DFT results

crystal & symmetry & case & theory & result \\
\hline
Cd2ZnSSe2 & Cmc21 & -2.4% uniaxial strain along [100] & HSE & maximum distance from Se to its first-shell neighbors 2.654 Å; average transverse strain 0.787 % \\
Cu₆V₂S₄TeSe₃ & Cm & +1% biaxial strain in the (001) plane & r²SCAN & maximum distance from Se to its first-shell neighbors 2.443 Å; out-of-plane strain normal to (001) -0.778 % \\
Y₄GeBiSe₂ & Imma & at 1.5 GPa & r²SCAN & maximum distance from Se to its first-shell neighbors 3.049 Å; relative change in volume ΔV/V_0 -2.067 % \\
antimony selenoiodide & Pnma & +2.25% biaxial strain in the (001) plane & r2SCAN+D3(BJ) & maximum distance from Se to its first-shell neighbors 2.826 Å; out-of-plane strain normal to (001) -1.910 % \\
ordered NbSe₀.₅S₀.₅ & Cm & -1% biaxial strain in the (001) plane & r²SCAN & maximum distance from Se to its first-shell neighbors 2.694 Å; out-of-plane strain normal to (001) 0.825 % \\
Sb2O2Se & Immm & - & r²SCAN & maximum distance from Se to its first-shell neighbors 2.872 Å \\
AlGaP₂Te₄Se₄ & P1 & -0.5% uniaxial strain along [100] & HSE & maximum distance from Se to its first-shell neighbors 2.444 Å; average transverse strain 0.143 % \\
Tl₂Cu₂ZrSe₄ & C2/m & +1% biaxial strain in the (001) plane & HSE & maximum distance from Se to its first-shell neighbors 2.725 Å \\
Cu2GeSe3 & Fdd2 & - & GGA-PBEsol & maximum distance from Se to its first-shell neighbors 2.507 Å \\
ordered MgSe₀.₁₂₅Te₀.₈₇₅ & Pmm2 & +3% uniaxial strain along [010] & HSE & maximum distance from Se to its first-shell neighbors 2.652 Å; average transverse strain -1.039 % \\